KOsOCl₄ (C2/m); r²SCAN+D3(BJ); lattice parameter a: 12.19 Å; b: 3.692 Å; unit-cell parameter c: 7.242 Å; theoretical density: 4.153 g/cm³; mean NN distance: 2.313 Å; β angle of the conventional unit cell: 108.3 deg